We ran DFT-PBEsol on Sc2GaAlN4 in I-4 (+1.5% uniaxial strain along [110]) and found that its lowest zone-center optical phonon frequency (negative if imaginary) is 223.4 cm^-1, its average ε$_∞$ is 6.251 and its zero-frequency electronic refractive index (directional average) is 2.500.

We ran PET-OMat-S (machine-learned potential) on Ag$_5$NiSn$_2$ in R3m and found that its lowest zone-center optical phonon frequency (negative if imaginary) is 29.72 cm^-1.